DFT results

| Formula | Space group | measured | Method | Remark | Formation energy [eV atom⁻¹] |
|---|---|---|---|---|---|
| Mg2TiHg | P4/mmm | - | r²SCAN | - | -0.05 |
| Ni3Sb | P6_3/mmc | Ni3Sb (δ, Pmmn): formation enthalpy = -75.3 kJ/mol, or -0.195 eV/atom | mBEEF | - | -0.19 |
| MgGeAl2In2O8 | Cm | - | SevenNet-0 (machine-learned potential) | doubtful: it relaxed to a cell whose proportions differ from the given one's by over 8% | -2.05 |
| Al2In2STe3 | P3m1 | - | r²SCAN+D3(BJ) | - | -0.49 |
| ZrTaSTe3 | P3m1 | - | vdW-DF3-opt2 | - | -0.75 |
| Sn2Ge2Si3 | R3m | - | MS2 | doubtful: it includes the strain energy of another functional's geometry | 0.13 |
| Ru2YGeP | I4mm | - | GGA-PBEsol | - | -0.94 |
| SnGe12Si | R3m | - | GGA-PBEsol | - | 0.03 |
| SnAu2Ag2 | P3m1 | - | GGA-PBEsol | - | 0.06 |
| Ga6InSb7 | R3m | - | vdW-DF-C09 | doubtful: it includes the strain energy of another functional's geometry | -0.09 |
| MnCu2Ba2O2Se2 | I4/mmm | - | AM05 | doubtful: it includes the strain energy of another functional's geometry | -1.34 |
| CoW5Ta6 | Immm | - | HSE | - | -0.05 |
| Ge3SbO4F3 | R3 | - | r²SCAN+rVV10 | - | -1.65 |
| MgSn5Se6 | C2/m | - | MACE-MPA-0 (machine-learned potential) | - | -0.55 |
| In4YLa3 | P4/mmm | - | GGA-PBEsol | - | -0.54 |
| ZnAg9 | Pmmm | - | rev-vdW-DF2 | doubtful: it includes the strain energy of another functional's geometry | -0.01 |
| Zn2Pb4Se3Te3 | C2/m | - | optB88-vdW | doubtful: it includes the strain energy of another functional's geometry | -0.39 |
| Rh7V | P-6m2 | - | SevenNet-l3i5 (machine-learned potential) | - | -0.20 |
| LuCuSSe | C2/m | - | r²SCAN | - | -1.46 |
| TiNa2N2 | P-3m1 | - | HSE | - | -0.59 |
| AlAuHf2 | I4/mmm | - | RPA@r²SCAN | - | -0.36 |
| InFeLa3 | Pm-3m | - | PET-OMat-S (machine-learned potential) | - | -0.19 |
| Al2B4SbPAs4 | Cm | - | r²SCAN | - | -0.05 |
| SnGe2Si13 | P-42m | - | r²SCAN | - | 0.04 |
| Hf3Ta3GeSi2 | P-62m | - | r²SCAN | - | -0.45 |
| GaAgPdPt | P4mm | - | RPA@r²SCAN | - | -0.45 |
| GaInCl6 | C2 | - | r²SCAN+D3(BJ) | - | -1.38 |
| AlInBP3 | Imm2 | - | RPA@r²SCAN | - | -0.25 |
| Fe2La3N6 | I4/mmm | - | PET-OMat-S (machine-learned potential) | - | -0.83 |
| B5SbAs4 | R3m | - | SCAN | - | 0.04 |
| Nb2Pb2BaO8 | R3m | - | OFR2 | - | -2.34 |
| wolframite-type MoMgO4 | - | MoMgO4 (C2/m): formation enthalpy = -329.9 kcal/mol (298 K) | r²SCAN | - | -2.54 |